DFT results

Ba2Ni3PdP8 (P-4m2) by r2SCAN => formation energy -0.8 eV/atom
FePtAu4 (C2/m) by PBEsol => formation energy 0.1 eV/atom
NiNb$_{2}$S$_{4}$Se$_{2}$ (C2/m) by r2SCAN (remark: doubtful: it includes the strain energy of another functional's geometry) => formation energy -0.9 eV/atom
In$_{4}$GaP$_{4}$Sb (Imm2) by BEEF-vdW (remark: doubtful: it includes the strain energy of another functional's geometry) => formation energy -0.2 eV/atom
Ti$_{4}$Au$_{4}$AlIn$_{3}$ (Imm2) by HSE06 => formation energy -0.3 eV/atom
Ti$_{5}$Mo$_{3}$ (Pmm2) by PBEsol => formation energy -0.1 eV/atom
In$_{2}$Ga$_{2}$STe$_{3}$ (R3m) by HSE06 (remark: doubtful: it includes the strain energy of another functional's geometry) => formation energy -0.3 eV/atom
Pt4AlGa (Pmc21) by r2SCAN => formation energy -0.7 eV/atom
Mg5Pd4Sn (P4/mmm) by r2SCAN => formation energy -0.6 eV/atom
AsBiBr4Sb2Sr8 (Pm, monoclinic) by PBEsol => formation energy -1.5 eV/atom
MgZr$_{2}$N$_{3}$ (Pnma) by r2SCAN => formation energy -1.7 eV/atom
BiTaO4 (P-1) by HSE06 (remark: doubtful: it includes the strain energy of another functional's geometry) => formation energy -2.2 eV/atom
TaMoN$_{2}$ (P-3m1) by PBEsol => formation energy -0.9 eV/atom
YScIr6B (F-43m) by r2SCAN => formation energy -0.8 eV/atom
Ba4SnPbBi5 (Pm) by r²SCAN+rVV10+SOC (remark: doubtful: it includes the strain energy of another functional's geometry) => formation energy -0.8 eV/atom
MnNiS$_{4}$ (C2/m) by rev-vdW-DF2 => formation energy -0.5 eV/atom